Calculated properties

- film of SrWO4 (001) on SiGe (110): r2SCAN+rVV10 with HSE06 band edges valence band offset of SrWO4 with respect to SiGe -4.32 eV, conduction band offset of SrWO4 with respect to SiGe 0.618 eV
- film of SnO2 (101) on ScAlN2 (100) [wurtzite (11-20)], lattice match 3: r2SCAN+rVV10 with HSE06 band edges valence band offset of SnO2 with respect to ScAlN2 -0.822 eV, conduction band offset of SnO2 with respect to ScAlN2 -2.18 eV
- R-3m RbHoS2(10-14) on F-43m GaAs(110), fit 3: r2SCAN+rVV10 with HSE06 band edges (remark: 4f levels left out) valence band offset of RbHoS2 with respect to GaAs -1.30 eV, conduction band offset of RbHoS2 with respect to GaAs 0.549 eV
- film of KNdTe2 (0001) on InP (111)B, lattice match 2: r2SCAN+rVV10 with HSE06 band edges (remark: 4f levels left out) valence band offset of KNdTe2 with respect to InP -0.0847 eV, conduction band offset of KNdTe2 with respect to InP 0.122 eV
- film of RbGeI3 (100) on CuInS2 (110): r2SCAN+rVV10 with HSE06 band edges valence band offset of RbGeI3 with respect to CuInS2 1.09 eV, conduction band offset of RbGeI3 with respect to CuInS2 0.257 eV
- film of HgF2 (111) on RbErS2 (0001): r2SCAN+rVV10 with HSE06 band edges (remark: 4f levels left out) valence band offset of HgF2 with respect to RbErS2 -2.43 eV, conduction band offset of HgF2 with respect to RbErS2 -3.11 eV
- Pmc21 AlInN2(100) [wurtzite (11-20)] on Fm-3m CdF2(110): r2SCAN+rVV10 with HSE06 band edges valence band offset of AlInN2 with respect to CdF2 3.76 eV, conduction band offset of AlInN2 with respect to CdF2 1.05 eV
- Ia-3 Gd2O3(110) on F-43m InP(110): r2SCAN+rVV10 with HSE06 band edges (remark: 4f levels left out) valence band offset of Gd2O3 with respect to InP -1.89 eV, conduction band offset of Gd2O3 with respect to InP 2.12 eV
- film of PbClF (001) on InSb (100): r2SCAN+rVV10 with HSE06 band edges valence band offset of PbClF with respect to InSb -3.80 eV, conduction band offset of PbClF with respect to InSb 0.273 eV
- film of LiNbO2 (0001) on MoSe2 (0001): r2SCAN+rVV10 with HSE06 band edges valence band offset of LiNbO2 with respect to MoSe2 1.00 eV, conduction band offset of LiNbO2 with respect to MoSe2 1.96 eV
- film of GdTaO4 (010) on Ge (111): r2SCAN+rVV10 with HSE06 band edges (remark: 4f levels left out) valence band offset of GdTaO4 with respect to Ge -4.56 eV, conduction band offset of GdTaO4 with respect to Ge 0.371 eV
- film of K3P (10-11) on CuInSe2 (103): r2SCAN+rVV10 with HSE06 band edges valence band offset of K3P with respect to CuInSe2 0.128 eV, conduction band offset of K3P with respect to CuInSe2 0.259 eV